Simulation summary

1. scandium gallium oxide (ScGaO<sub>3</sub>) (space group P6<sub>3</sub>cm, #185): an optimally tuned hybrid with spin-orbit coupling calculated energy band gap 5.76 eV
2. strontium tin arsenide (Sr<sub>5</sub>Sn<sub>2</sub>As<sub>6</sub>) (space group Pbam, #55): r2SCAN+rVV10 net spin moment 0.00 μB per atom